MgV2Se4 (Fd-3m) | mBEEF | density of states within about 0.4 eV of the Fermi level: 0.674 states/eV per atom | spin polarisation near the Fermi level: 99.07 % | largest spin moment on one atom: 2.109 μB
trigonal W2Sn3S6Se4 (P3m1) | rev-vdW-DF2 | density of states within about 0.4 eV of the Fermi level: 0.273 states/eV per atom
monoclinic HfTaNb2S8 (C2/m), +3% biaxial strain in the (100) plane | HSE06+D3(BJ) | density of states within about 0.4 eV of the Fermi level: 0.329 states/eV per atom
orthorhombic Ta6CAs5 (Amm2) | r²SCAN | density of states within about 0.4 eV of the Fermi level: 0.532 states/eV per atom
trigonal Ti6PdSn (P-3) | optB86b-vdW | density of states within about 0.4 eV of the Fermi level: 1.214 states/eV per atom
orthorhombic CrHfCN (Imma) | r²SCAN | density of states within about 0.4 eV of the Fermi level: 0.185 states/eV per atom | spin polarisation near the Fermi level: 41.82 % | largest spin moment on one atom: 2.514 μB | energy relative to the I-4m2 order: -10.62 meV/atom
monoclinic Hf8Ni4As3P (Cm), -0.75% biaxial strain in the (001) plane | rev-vdW-DF2 | density of states within about 0.4 eV of the Fermi level: 0.631 states/eV per atom
W18O49 (P2/m), +1.5% biaxial strain in the (001) plane | BLYP | density of states within about 0.4 eV of the Fermi level: 0.190 states/eV per atom
CoAg (R-3m), spins alternating (0001) planes | HSE06 (remark: doubtful: the cells may be in different spin or electronic states, so their differences needn't come from the stated change) | density of states within about 0.4 eV of the Fermi level: 0.335 states/eV per atom | largest spin moment on one atom: 1.963 μB
Y4RuNi3 (P4/mmm) | PBEsol | density of states within about 0.4 eV of the Fermi level: 0.566 states/eV per atom
orthorhombic VCoSi (Pnma), +3% biaxial strain in the (010) plane | r²SCAN | density of states within about 0.4 eV of the Fermi level: 0.648 states/eV per atom | mean in-plane stress, positive in tension: 8.213 GPa
tetragonal NiCu4 (P42/m), at 4 GPa | optB88-vdW | density of states within about 0.4 eV of the Fermi level: 0.482 states/eV per atom
orthorhombic CuIrAl10 (Pmmm) | r²SCAN | density of states within about 0.4 eV of the Fermi level: 0.310 states/eV per atom
tetragonal Ca3Sc2O7 (I4/mmm), on the lattice of Ba3Sc2O7 | AM05 (remark: doubtful: the average over energy may be far from the value at the Fermi level itself, and can even change the other way) | density of states within about 0.4 eV of the Fermi level: 0.957 states/eV per atom
NbMoCo8Al2 (P3m1) | PBEsol | density of states within about 0.4 eV of the Fermi level: 1.312 states/eV per atom | spin polarisation near the Fermi level: -7.19 % | shear modulus (Hill average): 92.98 GPa | Young's modulus (Hill average): 246.8 GPa | elastic constant C11: 403.2 GPa | elastic constant C12: 169.2 GPa
tetragonal BaNb5O8 (P4/m) | r2SCAN+SOC | density of states within about 0.4 eV of the Fermi level: 0.165 states/eV per atom
orthorhombic Ca4ZnCu5Sn2 (Amm2) | MS-PBEl | density of states within about 0.4 eV of the Fermi level: 0.423 states/eV per atom
rutile vanadium(IV) oxide | PBEsol | density of states within about 0.4 eV of the Fermi level: 0.544 states/eV per atom | spin polarisation near the Fermi level: 68.80 % | highest zone-centre vibration of the computed cell: 696.4 cm⁻¹ | largest spin moment on one atom: 0.861 μB
tetragonal Zr4Ti4CdAg3 (I4mm), on the lattice of Zr4Ti4CuAg3 | SOGGA | density of states within about 0.4 eV of the Fermi level: 0.875 states/eV per atom
monoclinic Ti2Nb4Mo8AlAg (C2/m) | r2SCAN+SOC | density of states within about 0.4 eV of the Fermi level: 0.944 states/eV per atom
orthorhombic Sr4La4Sb3As (Amm2) | PBEsol | density of states within about 0.4 eV of the Fermi level: 0.790 states/eV per atom
monoclinic VTeS (P2/m), spins alternating (010) planes | HSE06+D3(BJ) | density of states within about 0.4 eV of the Fermi level: 0.261 states/eV per atom | spin polarisation near the Fermi level: 12.87 % | largest spin moment on one atom: 1.564 μB
As8Te3 (R-3m), -3% biaxial strain in the (0001) plane | BEEF-vdW | density of states within about 0.4 eV of the Fermi level: 0.236 states/eV per atom
cubic Pd3Se4 (Fd-3m) | PBEsol+SOC | density of states within about 0.4 eV of the Fermi level: 0.531 states/eV per atom
orthorhombic Nb16CuPt (Cmmm), +1.6% biaxial strain in the (010) plane | HSE06 | density of states within about 0.4 eV of the Fermi level: 0.781 states/eV per atom | energy relative to the unstrained cell: 5.719 meV/atom | mean in-plane stress, positive in tension: 3.087 GPa
MgHf2Ni4Al (P-31m) | PBEsol | density of states within about 0.4 eV of the Fermi level: 0.644 states/eV per atom | energy relative to the P-3m1 order: -1.712 meV/atom
monoclinic Cd3Zn3SeTe5 (P2/m), at 4.5 GPa | PBEsol+D3(BJ) | density of states within about 0.4 eV of the Fermi level: 0.369 states/eV per atom
monoclinic PtAuAg10 (Cm), -0.8% uniaxial strain along [010] | LDA | density of states within about 0.4 eV of the Fermi level: 0.291 states/eV per atom
rhombohedral Cr3Mo3Si2 (R-3), +2% uniaxial strain along [1-100] | PBEsol | density of states within about 0.4 eV of the Fermi level: 0.629 states/eV per atom | energy relative to the unstrained cell: 5.340 meV/atom | uniaxial stress, positive in tension: 6.600 GPa
monoclinic Cr2Ge4SeTe5 (C2/m) | PBEsol | density of states within about 0.4 eV of the Fermi level: 0.321 states/eV per atom | spin polarisation near the Fermi level: 82.92 % | largest spin moment on one atom: 3.364 μB
orthorhombic TaPb2 (Fddd) | r²SCAN | density of states within about 0.4 eV of the Fermi level: 0.506 states/eV per atom
Mn6Fe3Co2Ni (Cm), +1% biaxial strain in the (001) plane | PBEsol | density of states within about 0.4 eV of the Fermi level: 1.346 states/eV per atom | energy relative to the unstrained cell: 3.465 meV/atom | mean in-plane stress, positive in tension: 5.350 GPa